With HSE06 hybrid DFT, we obtain for a substitutional Ti impurity at the Si site neighboring a substitutional Cl impurity at the C site in 4H-silicon carbide (4H, charge -1, S = 1, quasi-cubic C and Si sites, approx. Cs symmetry) a net spin on all the C atoms of 0.29 electrons, a net spin on all the Cl atoms of 0.07 electrons, a net spin on all the Si atoms of 0.34 electrons and a net spin on all the Ti atoms of 1.30 electrons.
With DD-PBE0 on HSE06 geometries, we obtain for a substitutional Mn atom in cubic diamond (carbon) (spin-1/2 center with net charge 0 and nearly D2d geometry) a net spin on all the C atoms of -0.04 electrons and a net spin on all the Mn atoms of 1.04 electrons.